Simulation summary

## Al_4 cluster on the clean RuO2(110) surface, putative global minimum, unreacted with the surface
RPBE results
remark: the same calculation in r2SCAN+rVV10 missed its lab check; a larger cell may hold a lower, longer shape; rests on an intact structure that is metastable against reacting with the surface; the slab's magnetism may be an artefact
Eb = [n E_adatom/slab − E_cluster/slab − (n − 1) E_slab]/n: 0.06 eV
energy cost of splitting off one atom as an isolated adatom: 0.25 eV
formation energy per atom with respect to bulk metal: -0.82 eV
Eb = (E_slab + n E_atom − E_cluster/slab)/n: 3.97 eV
energy to split into supported clusters of 2 and 2 atoms: -1.24 eV

## amorphous MgAl2O4, reaction Mg-O + HF → Mg-F + H-O of one molecule with one Mg-O bond, at one 2.01 Å bond picked for a low transition state, with the attacked Mg bonded to 5 O, and the leaving O to 2 Al and 1 Mg at angles of 98° and 151° to the bond
transition-state theory on r²SCAN+rVV10 results
remark: not checked against measurements; a learned potential made the glass; other bonds change too; the search is unsure in glasses with a metal; includes the molecule's move from another atom, where it may react more easily; the attacked bond doesn't fully break; no tunnelling or back reaction
log₁₀ k (k in s⁻¹, from the reactant complex, 400 °C): 11.7
log₁₀ k (k in s⁻¹, from the reactant complex, 900 °C): 12.1